Computed values

Q: What does r2SCAN give for YBiV2O8 in I-4, no. 82?
A: The average volume per atom is 12.2 Å³ per atom.

Task: estimate the r2SCAN result for ε-Cu3Sn in Pmmn.
Answer: 300 K resistivity of 8-nm-wide square nanowires calculated with the r²SCAN functional 16.6 uOhm cm

Task: estimate the r2SCAN with the coupling to phonons result for MgPdAs in F-43m, no. 216 (spin-orbit: if heavy).
Answer: Sommerfeld constant from r2SCAN with any spin-orbit coupling correction included 5.48 mJ/(mol K²)

Task: estimate the r2SCAN result for Sc4Mo5C9 in C2/m, no. 12.
Answer: heat of formation -0.39 eV per atom

Task: estimate the PBE0 result for KScTi2O6 in R-3, no. 148.
Answer: theoretical smallest direct band-gap energy Eg,dir 6.05 eV, mass density 2.99 g/cc and energy relative to competing phases 35 meV per atom

Task: estimate the r2SCAN result for Zr6BeB11 in P-62m.
Answer: bulk elastic modulus 232 GPa

Task: estimate the r2SCAN result for a WOs(011) slab in Pmma, no. 51.
Answer: surface energy γ 2.93 J/m²

Task: estimate the r2SCAN+U result for ilmenite-type NiMnO3 (temperature: 300).
Answer: four-phonon contribution to the total scattering rate of heat-carrying phonons at 300 K (BTE, r2SCAN+U) 3.0 % and Λ50 (r2SCAN+U phonon BTE, 300 K) 97.1 nm

Measurements on Gd6WO12 (phase not stated) find a formation enthalpy of -6410.3 kJ/mol, or -3.4968 eV/atom (298 K).
Q: What does r2SCAN give for Gd6WO12 in R-3?
A: The heat of formation is -3.53 eV per atom.

Q: What does r2SCAN+U+rVV10 give for delafossite CuCoO2 in R-3m, no. 166?
A: The bulk elastic modulus is 210 GPa.

Task: estimate the r2SCAN result for Li3MgGeP3 in C2221 (no spin).
Answer: heat of formation -0.61 eV per atom

Task: estimate the Boltzmann equation in r2SCAN result for Li3BaYMg2Sb4 in P3m1 (temperature: 300).
Answer: orientation-averaged phonon thermal conductivity at 300 K from r²SCAN Boltzmann transport calculations 2.76 W/(m K), r2SCAN BTE phonon thermal conductivity κph in the direction of poorest heat conduction at 300 K 2.02 W/(m K), ratio of maximum to minimum directional lattice thermal conductivity at 300 K from the Boltzmann transport equation with the r2SCAN functional 1.56, mean phonon Γ/ω at 300 K (r2SCAN BTE) 2.30 % and fractional contribution of intermode tunnelling to κph at T = 300 K from the phonon Boltzmann equation in r2SCAN 4.10 %

Q: What does Boltzmann equation in PET-MAD, on a structure that the potential relaxed and DFT didn't give for CdHfN2 in I-42d, no. 122 (temperature: 300)?
A: The coherence fraction κC/κL at 300 K (MLIP, BTE) is 0.62 %, the fraction of the scattering of heat-carrying phonons arising from four-phonon (4ph) processes at 300 K in a Boltzmann transport calculation with a machine learning interatomic potential (MLIP) is 7.8 %, the MLIP-BTE mean free path Λ50 at 50% thermal conductivity accumulation at 300 K is 113.6 nm, the κ_lat (a axis, 300 K, MLIP-BTE) is 22.79 W/(m K), the MLIP-BTE κl ∥ b at 300 K is 22.79 W/(m K) and the c-axis lattice thermal conductivity at 300 K from the Boltzmann transport equation with a machine-learned potential is 25.19 W/(m K).

Task: estimate the r2SCAN+rVV10 result for HgBS in R-3m, no. 166.
Answer: average volume per atom 17.5 Å³ per atom

Q: What does HSE06, on the structure from r2SCAN+rVV10 give for carbon diselenide (CSe2) in I-42d, no. 122?
A: The optical dielectric constant ε∞ calculated with HSE06 is 7.49.

Task: estimate the r2SCAN+rVV10 result for a MgAs2Cl2(01-14) slab in P-3m1, no. 164 (remark: may be polar).
Answer: surface energy γ 0.50 J/m²

Task: estimate the r2SCAN result for Nb2MoTc2 in P4mm, no. 99.
Answer: bulk elastic modulus 255 GPa

Q: What does r2SCAN+U give for Li2Mn2OF6 in P-1, no. 2?
A: The mass density is 3.58 g/cc and the energy relative to competing phases is 23 meV per atom.

Task: estimate the r2SCAN+rVV10 result for BaGe2 in Pnma.
Answer: shear modulus G 21 GPa and E 53 GPa

Task: estimate the r2SCAN+rVV10 result for a BaZn2Sb2(102) slab in Pnma, no. 62 (remark: perhaps lowered by a distortion).
Answer: surface energy γ 0.65 J/m²

Task: estimate the r2SCAN result for KSr3Hf2Nb2O12 in P-4m2, no. 115.
Answer: current spin polarisation (positive for majority spin) 0.00 %, minimum directional plasma frequency 2.48 eV, largest principal plasma frequency 2.54 eV, electron mean free path–resistivity product λρ_0 31.6 10⁻¹⁶ Ω m², best-axis ρλ product 31.3 10⁻¹⁶ Ω m² and resistivity–mean free path product along the least favorable axis 32.1 10⁻¹⁶ Ω m²

Q: What does r2SCAN give for an ordered HgAs1.5P0.5(001) slab in P21, no. 4?
A: The surface energy γ is 0.25 J/m².

Q: What does Boltzmann equation in r2SCAN give for Cs4Hg3ZnGa4Te12 in C2/c, no. 15 (temperature: 300)?
A: The orientation-averaged phonon thermal conductivity at 300 K from r²SCAN Boltzmann transport calculations is 0.32 W/(m K), the r2SCAN BTE phonon thermal conductivity κph in the direction of poorest heat conduction at 300 K is 0.18 W/(m K), the ratio of maximum to minimum directional lattice thermal conductivity at 300 K from the Boltzmann transport equation with the r2SCAN functional is 2.14, the r2SCAN average phonon linewidth-to-frequency ratio at 300 K is 4.6 % and the proportion of the phonon thermal conductivity due to interband tunnelling at 300 K in r2SCAN is 38 %.

Q: What does r2SCAN give for TaSi2N4 in P63/mmc, no. 194?
A: The maximum local moment m_max is 0.28 Bohr magnetons, the μ_0M_s is 0.00 T and the energy advantage of parallel spin alignment over the best alternative arrangement is -46 meV per magnetic atom.

Q: What does r2SCAN give for TiZnAl6 in P4/mmm (spin-orbit: if heavy)?
A: The 300 K resistivity of 8-nm-wide square nanowires from r2SCAN, corrected for spin-orbit interaction where applicable is 25.2 uOhm cm.

Task: estimate the the Boltzmann equation for a metal (on r2SCAN's electron-phonon coupling, with PBEsol's spin-orbit correction) result for CdInTe2 in R-3m, no. 166 (spin-orbit: if heavy).
Answer: ρph(300 K) from r2SCAN with any SOC correction 23.06 uOhm cm, r2SCAN electron-phonon resistivity at 300 K in the lowest-resistivity direction, including any SOC correction 22.51 uOhm cm, resistivity along the most resistive direction divided by that along the least resistive (r²SCAN, any spin-orbit correction included) 1.08, electron mean free path λ at 300 K (r2SCAN, with any SOC correction) 10.9 nm, electron Drude lifetime τD at T = 300 K from r2SCAN, with spin–orbit correction if any 9.5 fs and 300 K resistivity of 8-nm-wide square nanowires from r2SCAN, corrected for spin-orbit interaction where applicable 55.1 uOhm cm

Task: estimate the Eliashberg theory (on r2SCAN's linear response, with PBEsol's spin-orbit correction) result for Ca3AlGeTe2 in R3m, no. 160 (spin-orbit: if heavy).
Answer: ξ_clean (r²SCAN, incl. spin-orbit coupling correction, if any) 2548 nm and r2SCAN λ⟨ω²⟩ with spin-orbit correction where applied 110 meV²

Task: estimate the HSE06+D3 result for IrB in F-43m.
Answer: average volume per atom 12.4 Å³ per atom

Task: estimate the r2SCAN result for Li2Al2Sb2O9 in P-3c1 (no spin).
Answer: mass density 5.20 g/cc and cohesive energy Ec 5.01 eV per atom

Task: estimate the r2SCAN result for a Ta3SiC(130) slab in Cmcm, no. 63.
Answer: surface energy γ 1.89 J/m²

Q: What does r2SCAN+rVV10 give for Na2SnGeI3Br3 in P21/m, no. 11 (remark: without LO-TO splitting)?
A: The ω_max(Γ) is 205 cm-1.

Q: What does r2SCAN+rVV10 give for MgAl2SnSb4 in I-4, no. 82?
A: The mass density is 4.50 g/cc, the energy relative to competing phases is 21 meV per atom and the cohesive energy Ec is 3.20 eV per atom.